Computed values

LDA gives CuPH4 (space group No. 65) a N(E_F) of 0.145 states/eV per atom.

WC gives CaGa5 (space group F-43m) a N(E_F) of 0.593 states/eV per atom.